Calculated properties

gaseous RuBr2(CO)2, name: dibromodicarbonylruthenium
functional: ωB97M-V//ωB97X-D3(BJ)
Br 4p share of the orbital emptied by vertical ionization: 63 %
Ru 4d share of the orbital emptied by vertical ionization: 33 %
root-mean-square radius of the orbital emptied by vertical ionization: 2.3 Å